rhombohedral Al3Cu2RbO6 (No. 166); r2SCAN meta-GGA; crystallographic density Dx 5.05 g cm⁻³; energy above the convex hull of competing phases 133 meV/atom; cohesive energy Ec 5.35 eV/atom